Simulation summary

1. ReO3-type F3Ti, O dopant on a F site, 1 out of 24: LDA density of states within about 0.4 eV of the Fermi level 0.576 states/eV per atom, spin polarisation near the Fermi level 63.49 %, net spin moment of the cell 6.941 μB, largest spin moment on one atom 0.828 μB
2. LaRbSe2 [R-3m, #166]: WC (remark: doubtful: it includes the strain energy of another functional's geometry) formation energy -1.79 eV per atom
3. N8Sc5Y3 [Pm, #6], neutral Sc monovacancy (site 1 of 5), 32 atoms per supercell, pure elements as reference: r²SCAN formation energy 10.47 eV
4. Hf4NbS10 [C2/m, #12], ultrathin sheet, thickness of 2 layers: HSE12s calculated band gap 0.00 eV
5. SbSe2 [R-3m]: LDA (remark: doubtful: it relaxed to a cell whose proportions differ from the given one's by over 8%) formation energy -0.13 eV per atom
6. PdSiSr [P2_13, #198], (001)-oriented surface, thickness t = 13.0 Å: r2SCAN+rVV10 calculated band gap 0.00 eV
7. F3OV [P2_1/c, #14], ultrathin sheet, thickness of 2 layers: LDA electron affinity 6.65 eV
8. Cu3Sr [R-3m, #166], (11-20)-oriented surface, thickness t = 6.2 Å: TASK density of states within about 0.2 eV of the Fermi level 0.297 states/eV per atom
9. RuRh4Al5 [P4/mmm], (101) surface, 11.7 Å film: HSE06 density of states within about 0.2 eV of the Fermi level 0.225 states/eV per atom
10. As2AuLaZn [P3m1, #156], neutral As-on-Zn antisite, 45 atoms per supercell, pure elements as reference: LDA (remark: doubtful: it includes the strain energy of another functional's geometry) formation energy 1.29 eV
11. Sr5Zn6 [Cmmm, #65], neutral Zn monovacancy (site 3 of 3), simulation box of 33 atoms: r2SCAN+SOC density of states within about 0.4 eV of the Fermi level 0.818 states/eV per atom
12. Mo3Si4Zr2 [P2_1/c, #14], (010)-oriented surface, thickness t = 13.4 Å: MACE-MPA-0 (machine-learned potential) surface energy 2.38 J/m²